According to LAK on r2SCAN geometries, Hf-doped GaN (P63mc, 6.25% of Ga sites substituted, 2.7×10²¹ cm⁻³) (periodic array of neutral dopants, at the undoped r2SCAN lattice, no spin-orbit coupling) (remark: not checked against measurements) has a number of delocalised electrons contributed per dopant of 1.
At the r2SCAN on HSE06 geometries level, W on Hf's site next to a vacancy of O in monoclinic HfO2 (P21/c) (charge +2, spin 1, on the O site with 3 Hf at a mean 2.08 Å, about C1 symmetry, nucleus: O with 1 W at 2.02 Å and 3 Hf at 2.19 to 2.32 Å, 2.02 Å from the atom with the most spin) (remark: in a test radical the isotropic part was over 25% off the all-electron value) shows an isotropic hyperfine interaction with the oxygen-17 nucleus of -7.86 MHz and a ¹⁷O dipolar hyperfine coupling T (A∥ = a_iso + 2T) of 2.69 MHz.
At the HISS + transition-state theory with a kT/h prefactor level, an S vacancy near the interface between amorphous SiO2 and monolayer MoS2, SiO2 on top (1.5 Å into the monolayer MoS2 from interface 2, total charge +1, reaction: H in the S vacancy → the vacancy + H on a nearby anion) (remark: one path at one site in one model; may include a change elsewhere in the stack; not checked against measurements) shows a base-10 logarithm of the zero-point-corrected forward rate in s⁻¹ at 125 °C of -9.4, a base-10 logarithm of the zero-point-corrected forward rate in s⁻¹ at 400 °C of -0.1, a common logarithm of the zero-point-corrected back-reaction rate in s⁻¹ at 125 °C of -0.9 and a common logarithm of the zero-point-corrected back-reaction rate in s⁻¹ at 400 °C of 5.0.
According to r2SCAN, (0001) cleavage through a layer of substitutional Nb on Ru sites in Ru (P6_3/mmc) (3.95 Nb per nm² or 1 per 4 primitive cells of the plane, neutral cell, cut between atomic planes 2.13 Å apart) (remark: not checked against measurements) has a relaxed W_sep (total for the two surfaces) of 5.61 J/m^2.
At the G0W0@ωB97X-D3(BJ)//ωB97X-D3(BJ) level, gaseous W(CO)2(PH3) (name: dicarbonyl(phosphine)tungsten) (remark: not checked against measurements) shows a binding energy of occupied level 7 counted down from the HOMO, degenerate levels counted once of 13.6 eV, a binding energy of occupied level 8 counted down from the HOMO, degenerate levels counted once of 13.9 eV, a binding energy of occupied level 9 counted down from the HOMO, degenerate levels counted once of 14.1 eV, a binding energy of occupied level 10 counted down from the HOMO, degenerate levels counted once of 14.2 eV, a binding energy of occupied level 11 counted down from the HOMO, degenerate levels counted once of 14.6 eV and a binding energy of occupied level 12 counted down from the HOMO, degenerate levels counted once of 17.1 eV.
According to r2SCAN with HSE06 band edges, a substitutional Rh impurity at the Ge site in α-quartz GeO2 has a ZPL energy for electron capture by the +1 charge state of 2.98 eV, a lattice relaxation energy for electron capture by the +1 charge state of 1.12 eV, a mean phonon energy of the q → q − 1 electron-capture transition with q = +1 of 74 meV, a classical ΔEb for nonradiative electron capture at charge +1 of 0.78 eV and an emission FWHM at 300 K for electron capture in charge state +1 of 0.72 eV.
According to DD-PBE0 on HSE06 geometries, a substitutional Os impurity at the Zr site in monoclinic ZrO2 (P2_1/c) (charge -1, spin 1/2, about C1 symmetry, nucleus: Zr with 7 O at 2.04 to 2.29 Å, 3.34 Å from the atom with the most spin) has a net spin within the atom's Voronoi cell of 0.001 electrons.
According to r2SCAN with semicore states, an O atom (bonded to 2 In and 2 Zn at 1.89 to 2.28 Å) in amorphous In-Zn oxide (In:Zn = 2:1) (defect-free, quenched sample 3) (remark: such values missed their lab check; a learned potential made the glass) has a C_Q(¹⁷O) of -3.28 MHz.
At the rev-vdW-DF2 level, arsenic adatom on a free-standing trigonal-prismatic (2H) MoS2 monolayer (remark: the same atoms are lower as another defect; such values missed their lab check) shows a trap level Et − Ev (+1/0) of 0.34 eV, a trap depth Ec − Et (+1/0) of 1.39 eV, a (+1/0) charge transition level relative to the vacuum level of -5.82 eV, a trap level Et − Ev (0/-1) of 1.58 eV, a trap depth Ec − Et (0/-1) of 0.14 eV and a (0/-1) charge transition level relative to the vacuum level of -4.58 eV.
At the r2SCAN+rVV10 on rev-vdW-DF2 geometries level, an ordered monolayer of the alkyne C8H6 (R-C≡CH → RCC* + ½ H2, R = phenyl) on unmodified silver (111) (remark: this kind of calculation missed its lab check) shows a surface density that minimises the energy per adsorbed molecule (3.47, 3.97 and 4.63 compared) of 4.63 molecules/nm².
At the TASK on r2SCAN geometries level, MgZnO2 (Pmc21) with Sn on 12.5% of the Zn sites (2.6×10²¹ cm⁻³) (ordered alloy, periodic array of neutral dopants, at the undoped r2SCAN lattice, no spin-orbit coupling) (remark: not checked against measurements; the host is distorted throughout the cell) shows an energy shift of the top of the valence band on doping, with the cores of the host atoms lined up of -0.056 eV, an unfolded weight at the valence band edge Ev of 74 % and a Sn share of the VB edge of 0.1 %.
According to r2SCAN, an O atom (bonded to 2 In and 1 Zn; 3.23 Å from the defect) at an O vacancy holding one H (charge +1; as H on metal; the missing O was bonded to 2 In and 1 Ga; nearest metals Ga at 1.8 Å, In at 2.1 Å, In at 2.6 Å, In at 3.2 Å and In at 3.7 Å) in In-Ga-Zn oxide (amorphous, 3:1:1 metal atomic ratio) (remark: not checked against measurements; a learned potential made the glass; without the cell's charged background, about 0.2 eV higher per unit of positive charge; with the core hole its sign may differ) has an initial-state O 1s core-level binding energy shift relative to the O average in the defect-free film of -0.16 eV and an initial-state O 1s core-level shift (CLS) from the same atom's binding energy in the pristine structure of 0.18 eV.
At the r2SCAN level, the recoil ejection of H from the surface of AlN(0001):NH2(0.75 ML)+NH3(0.25 ML) on top Al atoms (kick along the outward normal to the H atom, which has 1 H-N bond to the surface and is outermost, 1.00 nm² cell at 0 K) shows a pre-kick H-N surface-attachment bond length of 1.01 Å, an atoms-in-molecules (AIM) charge on the kicked H before the impulse of 0.43 e and a mean partial charge from Bader analysis on the nitrogen attached to it before momentum transfer of -1.60 e.
At the r2SCAN level, an O atom (bonded to 2 In and 1 Ga; 3.91 Å from the defect) at interstitial H (charge -1; as a hydroxyl; nearest metals In at 2.4 Å, Ga at 2.6 Å, In at 2.8 Å, Ga at 3.1 Å and Ga at 3.3 Å) in amorphous In-Ga oxide (In:Ga = 1:1) (remark: such values missed their lab check; a learned potential made the glass; metals trap two of the electrons, and in HSE06 such forms are almost never as stable as charge +1) shows a C_Q(¹⁷O) of 5.65 MHz and a quadrupole asymmetry parameter η of 0.34.
At the HSE06 ΔSCF on r2SCAN geometries level, an O atom (neighbours Ga at 1.88 Å (which has 4 O), Ga at 2.01 Å (4 O), Zn at 2.07 Å (4 O), In at 2.24 Å (5 O); 2.52 Å from the defect) at an O vacancy (charge +2; the missing O was bonded to 2 Ga and 1 Zn; nearest metals Ga at 1.8 Å, Zn at 1.9 Å, Ga at 2.7 Å, Ga at 2.7 Å and Ga at 3.4 Å) in In-Ga-Zn oxide (amorphous, 2:1:1 metal atomic ratio) (remark: not checked against measurements; a learned potential made the glass; without the cell's charged background, about 0.2 eV higher per unit of positive charge) shows an O 1s binding energy relative to the average for oxygen in the defect-free film of 1.12 eV.
According to r2SCAN, the Si–vacancy pair (Si_C–V_C) in cubic diamond (C) (net spin 2 μB at charge 0 and 1 μB at charge -1) (remark: such values missed their lab check) has a ΔE_rel at q = 0, initial geometry q = -1 of 0.06 eV, a HR factor, q = 0, starting at the q = -1 geometry of 0.53, a ħΩ (charge 0, 0/-1 configuration coordinate) of 104 meV, a ΔE_rel at q = -1, initial geometry q = 0 of 0.04 eV, a HR factor, q = -1, starting at the q = 0 geometry of 0.46 and a ħΩ (charge -1, 0/-1 configuration coordinate) of 97 meV.
According to DD-PBE0 on HSE06 geometries, the O-O pair (O_N–O_N) in h-BN (at the measured lattice, charge -1, spin 1/2, about C1 symmetry, nucleus: O with 2 B at 1.40 to 1.41 Å, part of the defect, 1.41 Å from the atom with the most spin) has an isotropic hyperfine interaction with the oxygen-17 nucleus of -13.0 MHz, a ¹⁷O dipolar hyperfine coupling T (A∥ = a_iso + 2T) of -14.6 MHz, a ¹⁷O NQCC of 6.34 MHz and a net spin within the atom's Voronoi cell of 0.077 electrons.
At the RPBE//rev-vdW-DF2 level, dissociation of one N(CH3)2 ligand from adsorbed Al(N(CH3)2)3, giving Al(N(CH3)2)2* and N(CH3)2*, on Al-terminated RuAl(100) at an Ru precoverage of 22.3 nm⁻² (1.61 nm² cell) (remark: the program warned about an electronic state; the search may have missed a lower arrangement of the layer) shows an activation barrier relative to the adsorbed reactant of 0.61 eV, a TS energy vs. gas-phase reactant of -1.36 eV and a change in apparent activation energy relative to the clean surface, both measured from the gas phase of -0.85 eV.
At the r2SCAN+rVV10//rev-vdW-DF2 level, Si2Cl6_ad on the CoSi(100) facet terminated by both Co and Si and already bearing PF3 at a surface density of 3.4 nm⁻² (1.17 nm² cell) (remark: the same calculation in rev-vdW-DF2 missed its lab check on clean surfaces; the slab's lower magnetic state isn't used) shows a ΔE_ads (negative for stable adsorption) of -1.22 eV.
According to r2SCAN molecular dynamics, a struck As lattice atom in ordered In0.5Ga0.5As (CuAu-ordered zinc blende structure, bonded to 2 Ga and 2 In, 144-atom cell at 0 K, kicked along [0.53 -1 -0.79], 57° from pointing at a bonded neighbour, on a line that passes 1.5 Å from the In atom 4.7 Å ahead) (remark: not checked against measurements; from the kinematics of one head-on collision with a free atom) has a threshold H ion energy for any lasting displacement damage of 218 eV, a threshold He ion energy for any lasting displacement damage of 59.2 eV, a threshold B ion energy for any lasting displacement damage of 25.9 eV, a threshold F ion energy for any lasting displacement damage of 17.7 eV, a threshold Ar ion energy for any lasting displacement damage of 12.6 eV and a threshold As ion energy for any lasting displacement damage of 11.4 eV.
According to r2SCAN, a Zn atom (neighbours O at 1.98, 2.01, 2.10 and 2.38 Å; H at 1.78 Å; nearest metal Ga at 3.11 Å; 1.78 Å from the defect) at an O vacancy with one H 2.3 Å away (charge -1; as H on metal; the missing O was bonded to 1 In, 2 Ga and 1 Zn; the metals nearest to the vacant site are Ga at 1.6 Å, In at 1.7 Å, Ga at 2.5 Å, Zn at 2.6 Å and In at 3.7 Å) in In-Ga-Zn oxide (amorphous, 1:2:1 metal atomic ratio) (remark: not checked against measurements; a learned potential made the glass; metals trap two of the electrons, and in HSE06 such forms are almost never as stable as charge +1; without the cell's charged background, about 0.2 eV higher per unit of positive charge; with the core hole its sign may differ) has an initial-state Zn 1s core-level binding energy shift relative to the Zn average in the defect-free film of 0.41 eV and an initial-state Zn 1s core-level shift (CLS) from the same atom's binding energy in the pristine structure of 0.12 eV.
According to spin-polarized r2SCAN+rVV10 on geometries relaxed without spin, a capacitor at V = 0 (film: wurtzite Al0.67Sc0.33N (0001), both electrodes: TiN (111) with Ti termination) (8 cation planes thick, ordered alloy with zigzag chains of the rarer cation, rock-salt TiN strained to fit the film, abrupt single-domain model, with Mo in place of the metal of the electrode's first plane at its top interface, at the top electrode) (remark: the same calculation in r2SCAN+rVV10 missed its lab check; the electrode is strained by up to 5.6%; an electrode reconstructed; includes any change in the interface's bonding) has a change in electron barrier height on polarisation reversal (pointing away from the electrode minus towards it) of -0.82 eV.
According to rev-vdW-DF2, the band of the rock of CH2 bonded to C and N (mixed with the rock of CH3 bonded to C; the higher in wavenumber of 2 such; one mode per cell) at the reacting site before the step O-H* + O-SiH2(NEt2)* → (O)2SiH2* + HNEt2 (earlier: SiH2(NEt2)2 binds at O-H and loses NEt2 as HNEt2) on amorphous InGaZnO4 with 6.9 OH per nm² (1.2 nm² cell) (remark: such values missed their lab check in r2SCAN+rVV10; one small patch, and a learned potential made the glass) has a harmonic vibrational frequency of 1187 cm^-1.
At the rev-vdW-DF2 + harmonic transition-state theory level, inward diffusion of P into Si-terminated hexagonal MoSi2(10-11) (1.4 P atoms/nm², from its most stable site on the surface to that up to 2.15 Å deep) (remark: not checked against measurements; the saddle leads to a state with a displaced host atom) shows a log10 k (k in s⁻¹) at 200 °C of -35.2, a log10 k (k in s⁻¹) at 300 °C of -26.9 and a log10 k (k in s⁻¹) at 400 °C of -21.0.